Within PET-MAD-S 1.6 (machine-learned potential), trigonal ScAlP2 (space group P3m1, trigonal) is found to have a C44 of 8.78 GPa, a Poisson's ratio (Voigt–Reuss–Hill average) of 0.390, a vL (polycrystal) of 6.318 km/s, a transverse wave speed cT in a polycrystalline solid of 2.679 km/s and a θD from elastic constants of 315.3 K.